Computed values

NiAl deposited on GaAs (100) / r2SCAN / interface energy 1.28 J m-2